Simulation summary

Hf2Si (I4/mcm), randomly placed Si atoms on Hf sites, 6.2 per 100 lattice sites, or 9% of the Hf sites
functional: LDA on PBEsol geometries
density of states at the Fermi level: 0.43 states/(eV atom)

isolated neutral Al–Zr atom pair, lowest state found, E(AB) − E(A) − E(B)
functional: scalar-relativistic r²SCAN
remark: not checked against measurements; r2SCAN's free Zr atom has a configuration that isn't the lowest in CCSD(T)
interaction energy (1.5 Å apart): 13.33 eV
interaction energy (1.6 Å apart): 8.694 eV
interaction energy (1.8 Å apart): 3.280 eV
interaction energy (2 Å apart): 0.659 eV
interaction energy (2.2 Å apart): -1.045 eV
interaction energy (2.4 Å apart): -1.835 eV

low-density a-InGaZnO4 model with ρ = 4.75 g·cm⁻³, O atom (bonded to 2 In, 1 Ga and 1 Zn; 3.06 Å from the defect) at interstitial H (charge -1; as a hydroxyl; nearest metals Ga at 2.4 Å, In at 2.5 Å, In at 2.6 Å, In at 2.8 Å and Ga at 3.0 Å)
functional: DFT (r2SCAN)
remark: not checked against measurements; a learned potential made the glass; it may ionize in a larger cell; metals trap two of the electrons, and in HSE06 such forms are almost never as stable as charge +1; without the cell's charged background, about 0.2 eV higher per unit of positive charge; with the core hole its sign may differ
initial-state O 1s binding-energy shift (relative to its element's mean in the defect-free film): -0.27 eV
initial-state O 1s binding-energy shift (relative to the same atom without the defect): -0.40 eV

TiO2 with an amorphous structure, reaction Ti-O + NH3 → Ti-NH2 + H-O of one molecule with one Ti-O bond, attack at the Ti of one TiO6 unit, 1.92 Å bond taken as typical, leaving O shared by 3 Ti at 97° and 155° to this bond
functional: PBE0-D3(BJ) on r²SCAN+rVV10 geometries
remark: not checked against measurements; a learned potential made the glass; other bonds change too; the search is unsure in glasses with a metal
energy of the molecule beside the bond before it reacts (relative to the free gas and the empty glass): 1.54 eV